First-principles data

CsUBr5 in C2/c | r2SCAN+U shifted to the HSE06 gap | refractive index at long wavelengths: 1.79 | electronic permittivity: 3.19 | refractive index at 589 nm: 1.83 | birefringence at long wavelengths: 0.066 | birefringence at 589 nm: 0.077 | Abbe number: 23